Simulation summary

compound, symmetry, case, theory, result
C1 Mg2 N4 Ti1, #164, -, r²SCAN+rVV10, density 3.43 g/cm³; energy above competing phases 30 meV/atom; cohesive energy 5.61 eV/atom
Au1 Bi1 Ca1 Ce1 O6, #6, (1 1 0) surface plane, r2SCAN, surface energy 0.62 J/m²
Mn3 Nb3 Si2 Zn1, #190, (10-12) surface plane, r2SCAN, surface energy 2.43 J/m²
O7 Ru2 W1, #14, -, r²SCAN+rVV10, formation energy -1.62 eV per atom
Hg1 Mg2 Ni3 O6, #166, -, r²SCAN+U, formation energy -1.70 eV per atom
Ga2 La1 O6 Y1, #31, -, r2SCAN, volume 11.4 Å³ per atom
Al1 Si1, #65, -, r2SCAN, formation energy 0.10 eV per atom
As1 Co1 Mn1, #216, -, r2SCAN, bulk modulus 123 GPa
MgZnSe2, Pmn21, -, HSE06, calculated least direct gap 2.98 eV
B1 N2 O6 P3, #5, -, r²SCAN+rVV10, shear modulus 76 GPa; Young's modulus 154 GPa
C1 In1 Lu3, #221, -, "r²SCAN, quasi-harmonic to first order", mean linear thermal expansion at 300 K by r2SCAN 8.0 10⁻⁶/K; mean linear thermal expansion from 300 to 1000 K by r2SCAN 8.5 10⁻⁶/K; mean Grüneisen parameter at 300 K by r2SCAN 1.26; thermal pressure coefficient at 300 K by r2SCAN 2.21 MPa/K
B1 H3 Mg3 O6, #187, -, HSE06, calculated band gap 4.48 eV
Ni2 Sb2 Se5, #164, -, r²SCAN+rVV10, net magnetic moment 0.00 μB per atom
YNi2Sn, Fm-3m, -, r2SCAN, density 8.06 g/cm³; energy above competing phases 92 meV/atom; states at Fermi level 0.70 per eV per atom
Co1 K1 O2, #122, -, r²SCAN+U, net magnetic moment 0.00 μB per atom
SnIrS4, Pbcm, -, r2SCAN, formation energy -0.50 eV per atom